Task: estimate the r²SCAN shifted to the HSE06 gap result for TaInCa2O6 (#12).
Answer: refractive index n along [010] at λ = 589 nm 2.00, n (λ = 589 nm, E at 8° to a) 2.01 and refractive index approximately perpendicular to (001) at a wavelength of 589 nm 2.03

Q: What does r²SCAN give for Ga4ZnIr3Ca2 (#115)?
A: The plasma energy ħω_p is 4.15 eV, the root-mean-square Fermi velocity is 5.12 ×10⁵ m/s, the bulk resistivity × electron mean free path is 15.3 ×10⁻¹⁶ Ω m², the plasma frequency along the direction where it is lowest is 2.94 eV, the largest principal value of ωp is 4.64 eV and the figure of merit ρλ along the optimal transport axis is 12.6 ×10⁻¹⁶ Ω m².

Q: What does r²SCAN give for HfRh2Si (#63)?
A: The rhodium 4d occupation number per atom is 8.3, the Rh 4d-band center vs. EF (occupied states) is -2.85 eV, the hafnium 5d occupation number per atom is 2.9, the Hf 5d-band center vs. EF (occupied states) is -2.67 eV, the silicon 3p occupation number per atom is 2.7 and the Si 3p-band center vs. EF (occupied states) is -4.28 eV.

Task: estimate the r²SCAN result for Sc2S3O9 (#176).
Answer: electron band mass 1.80 m_e

Task: estimate the r²SCAN result for Zr2ScN2 (#71).
Answer: shortest Zr–N bond length 2.24 Å and shortest Sc–N bond length 2.29 Å

Q: What does r²SCAN give for Ir5Ti4Mg (#123)?
A: The K0 is 207 GPa.

Q: What does r²SCAN give for Au4Fe (#139)?
A: The mean imaginary dielectric constant ε₂ due to interband transitions at wavelengths of 800 to 2500 nm is 27.

Task: estimate the r²SCAN+rVV10 result for PuYCs2S4 (#10).
Answer: sulfur 3p occupation number per atom 4.9 and normalized first moment of the occupied S 3p projected density of states about the VBM -2.82 eV